Calculated properties

Crystal, Space group, System, Functional, Remark, Result, experiment
rhombohedral BaPdAg2(11-20) surface, "R-3m, #166", slab thickness = 9.3 Å, PBEsol, -, surface energy 0.86 J/m², -
TiNbC2, P4/mmm, "(110) surface, 6.6 Å film", r²SCAN, -, mean distance to the nearest neighbour 2.148 Å; distance between the film's outermost nuclei 4.521 Å; shortest distance between two atoms 2.083 Å, -
tetragonal Ca2RhN2(001) surface, "I4/mmm, #139", slab thickness = 6.1 Å, v2-sregTM, -, work function 2.52 eV, -
orthorhombic Mn2Pt5Zn(100) surface, "Pbam, #55", slab thickness = 5.4 Å, HSE06, -, magnetic moment 1.15 μB per atom, -
monoclinic Zn3GeTe2F6, "C2, #5", -, r2SCAN+D3(BJ), -, formation energy -1.91 eV per atom, -
tetragonal HfZrTi2N4(110) surface, "P4mm, #99", slab thickness = 11.0 Å, r2SCAN+rVV10, -, density of states within about 0.2 eV of the Fermi level 0.365 states/eV per atom, -
tetragonal TaNb3Ru4, "P4/mmm, #123", -, r²SCAN, -, formation energy -0.29 eV per atom, -
Cs4RuO4, I4/m, "S substituting for O, 1 in 16", r²SCAN, not the ground state, net spin moment of the cell 8 μB; largest spin moment on one atom 1.159 μB, -
tetragonal Th2NBiO, "I-4m2, #119", -, MACE-MPA-0 (machine-learned potential), -, elastic constant C44 31.47 GPa; Poisson's ratio (Hill average) 0.288; longitudinal speed of sound in a polycrystal 3.740 km/s; transverse speed of sound in a polycrystal 2.040 km/s; elastic Debye temperature 243.5 K, -
monoclinic TlCr5Se8, "C2/m, #12", "neutral thallium self-interstitial (Tl_{i}), supercell size: 28 atoms", CAM-B3LYP, -, theoretical gap between filled and empty levels 1.595 eV; net spin moment of the cell 31 μB; largest spin moment on one atom 3.293 μB, -
tetragonal Zn3Ga2Ge3N8, "P-4, #81", "neutral missing gallium atom (v_{Ga}) (site 1 of 2), 32-atom supercell, referenced to the pure elements", TM, doubtful: it includes the strain energy of another functional's geometry, formation energy 7.15 eV, -
KRbCoF6, F-43m, -, TASK, -, magnetic moment 0.56 μB per atom, -
hexagonal Nb2CN, "P-6m2, #187", "neutral carbon antisite on the nitrogen site (C_{N}), 32-atom supercell, referenced to the pure elements", HSE06, doubtful: it includes the strain energy of another functional's geometry, formation energy 1.40 eV, -
cubic Y4Bi3, "I-43d, #220", "cadmium replacing bismuth (Cd_{Bi}), site fraction 1/12", PBEsol, -, substitution energy 1.50 eV, -
Cr2TiO4, C2/c, -, r2SCAN+rVV10, doubtful: it relaxed to a cell whose proportions differ from the given one's by over 8%, largest spin moment on one atom 3.116 μB, -
tetragonal Cd5S2Se3(100) surface, "I-4m2, #119", slab thickness = 6.3 Å, SCAN+rVV10, -, electron affinity 4.09 eV, -
rhombohedral Hf2CSn(11-20) surface, "R3m, #160", slab thickness = 6.6 Å, LDA, -, density of states within about 0.2 eV of the Fermi level 0.758 states/eV per atom, -
hexagonal InGaO3, "P6_3/mmc, #194", "tantalum replacing gallium (Ta_{Ga}), site fraction 1/6", r²SCAN, "doubtful: the moment doesn't fit the electron count, so bands are partly filled on this k-mesh", theoretical widest gap near the Fermi level 1.940 eV; theoretical gap between filled and empty levels 0.000 eV, "undoped InGaO3 (β-Ga2O3 type, C2/m): band gap = 3.3 eV (approximate)"
fcc Ac, -, -, r²SCAN, -, density of states within about 0.4 eV of the Fermi level 1.567 states/eV per atom; shear modulus (Hill average) 10.02 GPa; Young's modulus (Hill average) 26.16 GPa; elastic constant C11 29.55 GPa; elastic constant C12 18.85 GPa; elastic constant C44 15.24 GPa, -
orthorhombic HfTi2GeO8, "Immm, #71", "phosphorus replacing oxygen (P_{O}) (next to 1 Hf and 2 Ti), site fraction 1/32", r²SCAN, -, lattice constant a 6.018 Å; lattice constant b 6.438 Å; lattice constant c 7.012 Å; mean distance from the doped site to its 3 nearest neighbours 2.402 Å; change in volume per atom 6.071 %, -
tetragonal Pt5AlSn, "P4/mmm, #123", "neutral platinum self-interstitial (Pt_{i}), 28-atom supercell, referenced to the pure elements", PBEsol, -, formation energy 0.15 eV, -
AuAg14Zn, Amm2, "neutral Ag vacancy (site 3 of 7), 32-atom cell, from the pure elements", r²SCAN, -, formation energy 0.71 eV, -
Ca2BiSbO7, Imma, -, SOGGA11, -, energy of mixing from Ca2Bi2O7 and Ca2Sb2O7 in the Imma structure 16.02 meV/atom, -
rhombohedral Ga3AlP2Sb2(11-20) surface, "R3m, #160", slab thickness = 6.1 Å, r²SCAN, -, electron affinity 4.83 eV, -
trigonal Ni4Co8PdPt3, "P3m1, #156", -, HSE12s, -, magnetic moment 1.31 μB per atom, -
orthorhombic CsH2PO4, "Fdd2, #43", -, r²SCAN, -, theoretical band gap 5.96 eV, -
tetragonal Pb4CdS5(001) surface, "I4/m, #87", slab thickness = 11.7 Å, HISS, -, theoretical band gap 2.39 eV, -
monoclinic ZrSnSe4, "P2_1/m, #11", "sheet, 1-layer", rVV10, -, electron affinity 5.40 eV, -
MoPtNi2, I4/mmm, "neutral Ni vacancy, 32-atom cell, from the pure elements", r²SCAN, -, formation energy 1.59 eV, -
BaCuSeF, P4/nmm, "(100) surface, 6.2 Å film", PBEsol, -, electron affinity 2.31 eV, -
Cd2SiO4, Fddd, "(001) surface, 8.9 Å film", HSE06, -, ionization energy 7.62 eV, -
trigonal Hf2PtS4Se2, "P3m1, #156", "neutral missing sulfur atom (v_{S}) (site 4 of 4), supercell size: 36 atoms", vdW-DF2, "doubtful: the moment doesn't fit the electron count, so bands are partly filled on this k-mesh", net spin moment of the cell 1.032 μB; largest spin moment on one atom 0.227 μB, -